Calculated properties

## MgMn2Rh3 (P4/mmm), neutral rhodium antisite on the manganese site, 24 atoms per supercell, pure elements as reference
optB88-vdW results
remark: doubtful: it includes the strain energy of another functional's geometry
defect formation energy: 1.0 eV

## Ca2AuZn4Si3 (P-4m2)
vdW-DF3-opt1 results
electronic DOS in a window of about ±0.4 eV centered on the Fermi energy: 0.262 states/eV per atom

## YPtPdIn (F-43m), zinc-for-platinum substitution, sublattice concentration 1/8
HSE12s results
electronic DOS in a window of about ±0.4 eV centered on the Fermi energy: 0.398 states/eV per atom

## ordered Mg0.4Cd0.2Zn0.4Se (P1), neutral zinc antisite on the selenium site (next to 1 Cd and 3 Mg), 30 atoms per supercell, pure elements as reference
r²SCAN results
defect formation energy: 5.4 eV

## PdNi2Ge2 (Pm)
PET-OMat-S (machine-learned potential) results
Voigt–Reuss–Hill shear modulus: 39.96 GPa
Young's modulus E in the Hill approximation: 109.8 GPa
Hill-averaged Poisson ratio: 0.374
longitudinal acoustic velocity (polycrystalline average): 4.717 km s⁻¹
isotropic aggregate VS: 2.118 km s⁻¹
Debye temperature derived from elastic moduli: 296.8 K

## V3GaN (Cmcm), neutral gallium antisite on the vanadium site (site 2 of 2), 30 atoms per supercell, pure elements as reference
rev-vdW-DF2 results
remark: doubtful: it includes the strain energy of another functional's geometry
defect formation energy: 2.2 eV

## TiNb5Co8Ag2 (P2/m)
PBEsol results
average bond length from Ti to its 8 closest atoms: 2.494 Å
average bond length from Nb to its 8 closest atoms: 2.595 Å

## ordered Ta1.25Nb0.75C (Cm), neutral missing carbon atom (next to 3 Nb and 3 Ta), supercell of 36 atoms
MS-PBEl results
electronic DOS in a window of about ±0.4 eV centered on the Fermi energy: 0.418 states/eV per atom

## TiRuRhZn(110) surface (F-43m), 4.3 Å thick
LDA results
remark: doubtful: it includes the strain energy of another functional's geometry
surface energy: 2.6 J/m^2

## Ir5Rh4Co (P4/mmm)
r²SCAN results
remark: doubtful; without LO-TO splitting
ω_max(Γ): 250 1/cm

## ordered Ba0.5Ca0.5O(010) surface (Pnma), 3.7 Å thick
rigid-ion Morse (force field) results
surface energy: 0.9 J/m^2

## Pt2Pd (I4/mmm), gallium-for-platinum substitution, sublattice concentration 1/18
PBEsol+DMFT results
highest long-lived on-site d-electron moment in the paramagnetic (PM) phase: 0.090 μ_B
highest instantaneous on-site magnetic moment of the d electrons: 0.776 μ_B